BaPbTeSe in R3m, rhombohedral, [0001] axis strained uniaxially by +0.5% / DFT-PBE / mean transverse strain -0.174 %
GeSnC2 in R3m, rhombohedral, [0001] axis strained uniaxially by +1.6% / DFT-PBE / mean transverse strain -0.147 %
TlBiS2 in R-3m, rhombohedral, [11-20] axis strained uniaxially by -2.4% / DFT-PBEsol / mean transverse strain 0.791 %
La2FeScO6 in R-3, rhombohedral, [0001] axis strained uniaxially by -3% / DFT-PBE (remark: doubtful: the run may have ended in a false, metastable or unconverged electronic or spin state) / mean transverse strain 0.882 %
W2MoO9 in P-3m1, trigonal, [0001] axis strained uniaxially by +1.5% / DFT-r2SCAN / mean transverse strain -0.547 %
Sr2MgWO6 in I4/m, +1% uniaxial strain along [001] / DFT (LDA) / mean transverse strain -0.299 %
HfZr2TiO8 in P-42m, tetragonal, [001] axis strained uniaxially by -0.75% / DFT-PBEsol / mean transverse strain 0.219 %
Ti6GaBSb in P-6, -1% uniaxial strain along [0001] / DFT-PBE / mean transverse strain 0.273 %
Rb2PdAgF6 in I4/mmm, tetragonal, [001] axis strained uniaxially by -1% / DFT-PBEsol / mean transverse strain 0.269 %
TiSn3Se8 in P-3m1, trigonal, [1-100] axis strained uniaxially by -2% / PBE+D3(BJ) / mean transverse strain 0.666 %
rutile FeF2 in P4_2/mnm, tetragonal, [001] axis strained uniaxially by -0.5% / DFT-PBE / mean transverse strain 0.213 %
covellite CuS, [0001] axis strained uniaxially by +3.6% / DFT-PBE / mean transverse strain -0.388 %
Pt4CuAl10 in I4/mmm, -2.4% uniaxial strain along [110] / DFT-PBE / mean transverse strain 0.873 %
calcite-type GaBO3, [1-100] axis strained uniaxially by -1.5% / DFT-PBEsol / mean transverse strain 0.464 %
MnCo4Ni3 in P-4m2, tetragonal, [001] axis strained uniaxially by +1% / DFT-PBE / mean transverse strain -0.350 %
InGaPSb in R3m, rhombohedral, [11-20] axis strained uniaxially by +3% / DFT-PBEsol / mean transverse strain -0.930 %
WMoSe2Te2 in P3m1, trigonal, [1-100] axis strained uniaxially by -1.6% / PBE+D3(BJ) / mean transverse strain 0.286 %
Na2Sr2CS in P-6, hexagonal, [0001] axis strained uniaxially by +3% / DFT-PBEsol / mean transverse strain -0.740 %
Cu2InAlO4 in P-3m1, trigonal, [1-100] axis strained uniaxially by +1.2% / DFT-PBE / mean transverse strain -0.306 %
Ga7P3Sb4 in R3m, rhombohedral, [0001] axis strained uniaxially by -1% / DFT-PBEsol / mean transverse strain 0.209 %
LaLuAl2O6 in I-42m, tetragonal, [110] axis strained uniaxially by -2% / DFT-PBE / mean transverse strain 0.538 %
Ba2SrTi3O9 in P4/mmm, tetragonal, [001] axis strained uniaxially by -1% / DFT-PBE / mean transverse strain 0.262 %
Cu2CdSiSe4 in I-4, tetragonal, [001] axis strained uniaxially by +0.5% / DFT-PBEsol / mean transverse strain -0.200 %
MoCrB4 in P6/mmm, hexagonal, [1-100] axis strained uniaxially by +1.5% / DFT-PBE / mean transverse strain -0.368 %
Ta2NbCo9 in P-3m1, trigonal, [11-20] axis strained uniaxially by +1.5% / DFT-r2SCAN / mean transverse strain -0.372 %
Hg5Se4Te in I-4m2, tetragonal, [001] axis strained uniaxially by -2% / DFT-PBEsol / mean transverse strain 0.842 %
YLuAl2O6 in P-3m1, trigonal, [0001] axis strained uniaxially by +2.4% / DFT-r2SCAN / mean transverse strain -0.885 %
InAl2N3 in P3m1, trigonal, [11-20] axis strained uniaxially by +3% / DFT-PBE / mean transverse strain -0.787 %
2H-GaAs, [1-100] axis strained uniaxially by -0.8% / DFT-PBEsol / mean transverse strain 0.190 %
zircon-type ScPO4, [110] axis strained uniaxially by -1.5% / DFT-PBEsol / mean transverse strain 0.533 %
Sc2O3 in R-3c, rhombohedral, [1-100] axis strained uniaxially by -1% / DFT-PBEsol / mean transverse strain 0.343 %
stannite Cu2HgSiTe4, [110] axis strained uniaxially by -0.75% / DFT-r2SCAN / mean transverse strain 0.230 %